DFT results

Compound & Space group & System & Functional & Formation energy [eV atom⁻¹] \\
\hline
orthorhombic GeInN$_3$Zn & Pna2$_1$ & - & r2SCAN & -0.2 \\
Nb2Ni3P4 & R-3m & - & r2SCAN+rVV10 & -0.7 \\
triclinic iridium molybdenum telluride (IrMo$_3$Te$_5$) & P$\bar{1}$ & no spin & r2SCAN+rVV10 & -0.3 \\
trigonal HfPtSe$_6$Te & P3m1 & - & r2SCAN+rVV10 & -0.6 \\
TaRe2C2 & P-3m1 & - & r2SCAN & -0.1 \\
tetragonal copper(II) metaarsenite & P4$_2$/mbc & - & HSE06+D3 & -1.1 \\
PtSiSb2 & Cmc21 & - & r2SCAN+rVV10 & -0.4 \\
orthorhombic ruthenium oxide (Ru$_3$O$_8$) & Cmmm & - & r2SCAN & -0.9 \\